{"formula": "amorphous InGaZnO4", "case": "O atom (bonded to 2 Ga and 1 Zn; 2.83 Å from the defect) at interstitial H (charge -1; as H on metal; nearest metals Ga at 1.7 Å, Zn at 1.7 Å, Zn at 2.7 Å, Ga at 3.3 Å and Ga at 3.3 Å)", "xc": "DFT-r2SCAN", "remark": "such values missed their lab check; a learned potential made the glass; usually not the lowest form at this charge; includes a lasting rearrangement of the glass", "NQCC C_Q for ¹⁷O [MHz]": 5.97, "EFG tensor asymmetry": 0.18}
{"formula": "amorphous In-Ga-Zn oxide (In:Ga:Zn = 5:1:6)", "case": "O atom (bonded to 2 In and 2 Zn; 2.96 Å from the defect) at an O vacancy holding two H (charge +2; as one H on metal and a hydroxyl; the missing O was bonded to 1 In and 2 Zn; nearest metals Zn at 1.9 Å, Zn at 2.0 Å, In at 2.2 Å, Zn at 2.7 Å and Zn at 3.1 Å)", "xc": "LAK on r²SCAN geometries", "remark": "such values missed their lab check; a learned potential made the glass", "NQCC C_Q for ¹⁷O [MHz]": 2.47}
{"formula": "amorphous In-Ga-Zn oxide (In:Ga:Zn = 3:2:1)", "case": "O atom (bonded to 3 In; 2.78 Å from the defect) at an O vacancy with one H 2.0 Å away (charge -1; as H on metal; the missing O was bonded to 3 In and 1 Ga; the metals nearest to the vacant site are Ga at 1.8 Å, In at 1.8 Å, In at 2.2 Å, In at 2.4 Å and Ga at 3.8 Å)", "xc": "LAK on r²SCAN geometries", "remark": "such values missed their lab check; a learned potential made the glass; it may ionize in a larger cell; metals trap two of the electrons, and in HSE06 such forms are almost never as stable as charge +1", "NQCC C_Q for ¹⁷O [MHz]": 5.12}
{"formula": "amorphous oxide with a metal composition of In:Ga:Zn = 1:1:2", "case": "O atom (bonded to 2 In and 2 Zn at 1.90 to 2.20 Å), pristine, quenched model 7", "xc": "DFT-r2SCAN", "remark": "such values missed their lab check; a learned potential made the glass", "NQCC C_Q for ¹⁷O [MHz]": -1.83, "EFG tensor asymmetry": 0.56}
{"formula": "amorphous oxide with a metal composition of In:Ga:Zn = 3:1:1", "case": "O atom (bonded to 4 In at 2.07 to 2.28 Å), pristine, quenched model 8", "xc": "HSE06 on r²SCAN geometries", "remark": "such values missed their lab check; a learned potential made the glass", "NQCC C_Q for ¹⁷O [MHz]": -3.04}
{"formula": "amorphous In-Ga oxide (In:Ga = 1:1)", "case": "O atom (bonded to 2 In and 1 Ga; 3.42 Å from the defect) at an O vacancy (charge 0; the missing O was bonded to 3 Ga; nearest metals Ga at 1.4 Å, Ga at 1.9 Å, Ga at 2.3 Å, In at 3.4 Å and Ga at 3.7 Å)", "xc": "LAK on r²SCAN geometries", "remark": "such values missed their lab check; a learned potential made the glass", "NQCC C_Q for ¹⁷O [MHz]": 5.38}
{"formula": "amorphous oxide with a metal composition of In:Ga:Zn = 10:1:1", "case": "O atom (neighbours In at 2.07 Å (which has 5 O), In at 2.19 Å (5 O), In at 2.29 Å (5 O), In at 2.43 Å (6 O); 3.05 Å from the defect) at an O vacancy with one H 3.1 Å away (charge -1; as H on metal; the missing O was bonded to 4 In; the metals nearest to the vacant site are In at 1.7 Å, In at 1.9 Å, In at 2.2 Å, In at 3.1 Å and In at 3.7 Å)", "xc": "DFT-r2SCAN", "remark": "such values missed their lab check; a learned potential made the glass; it may ionize in a larger cell; metals trap two of the electrons, and in HSE06 such forms are almost never as stable as charge +1", "NQCC C_Q for ¹⁷O [MHz]": 2.79, "EFG tensor asymmetry": 0.64}
{"formula": "amorphous ternary oxide containing indium and zinc in a mole ratio of 1 to 3", "case": "O atom (bonded to 3 In and 1 Zn; 3.88 Å from the defect) at an O vacancy (charge +2; the missing O was bonded to 1 In and 3 Zn; nearest metals Zn at 2.2 Å, Zn at 2.2 Å, In at 2.6 Å, Zn at 2.6 Å and Zn at 3.5 Å)", "xc": "LAK on r²SCAN geometries", "remark": "such values missed their lab check; a learned potential made the glass", "NQCC C_Q for ¹⁷O [MHz]": 1.44}
{"formula": "amorphous ternary oxide containing gallium and zinc in a mole ratio of 5 to 1", "case": "O atom (bonded to 3 Ga and 1 Zn; 3.03 Å from the defect) at interstitial H (charge -1; as a hydroxyl; nearest metals Ga at 2.4 Å, Ga at 2.6 Å, Zn at 2.7 Å, Ga at 3.0 Å and Ga at 3.2 Å)", "xc": "LAK on r²SCAN geometries", "remark": "such values missed their lab check; a learned potential made the glass; metals trap two of the electrons; includes a lasting rearrangement of the glass", "NQCC C_Q for ¹⁷O [MHz]": -3.35}
{"formula": "amorphous oxide with a metal composition of In:Ga:Zn = 1:3:2", "case": "O atom (bonded to 2 Ga and 2 Zn; to 1 In, 2 Ga and 1 Zn without the defect; 3.08 Å from the defect) at interstitial H (charge -1; as H on metal; nearest metals In at 1.8 Å, In at 2.3 Å, Ga at 2.4 Å, Ga at 2.7 Å and Ga at 3.1 Å)", "xc": "DFT-r2SCAN", "remark": "such values missed their lab check; a learned potential made the glass; usually not the lowest form at this charge; includes a lasting rearrangement of the glass", "NQCC C_Q for ¹⁷O [MHz]": -3.44, "EFG tensor asymmetry": 0.57}
{"formula": "amorphous ternary oxide containing indium and gallium in a mole ratio of 2 to 1", "case": "O atom (bonded to 4 In at 2.06 to 2.36 Å), pristine, quenched model 4", "xc": "DFT-r2SCAN", "remark": "such values missed their lab check; a learned potential made the glass", "NQCC C_Q for ¹⁷O [MHz]": 1.42, "EFG tensor asymmetry": 0.36}
{"formula": "amorphous Ga-Zn oxide (Ga:Zn = 1:5)", "case": "O atom (bonded to 4 Zn; 3.11 Å from the defect) at interstitial H (charge -1; as a hydroxyl; nearest metals Zn at 2.4 Å, Zn at 2.4 Å, Zn at 2.5 Å, Ga at 2.6 Å and Zn at 2.8 Å)", "xc": "DFT-r2SCAN", "remark": "such values missed their lab check; a learned potential made the glass; metals trap two of the electrons, and in HSE06 such forms are almost never as stable as charge +1", "NQCC C_Q for ¹⁷O [MHz]": 2.66, "EFG tensor asymmetry": 0.58}